DFT results

DFT-r2SCAN gives Cu9Zr2Y (R-3m) a cell length a of 5.019 Å and a lattice parameter c of 24.24 Å.
DFT-r2SCAN predicts that InRh8Ca3 (R3m) has a DOS within ~0.4 eV of EF of 0.931 states/eV per atom.
DFT-PBEsol gives the (001) surface of Sc3Se (Cmcm) (16.9 Å film) a surface energy γ of 1.55 J/m^2.
DFT-PBEsol gives a neutral H_i center in AgPt7 (Fm-3m) (32-atom cell) a DOS within ~0.4 eV of EF of 1.107 states/eV per atom.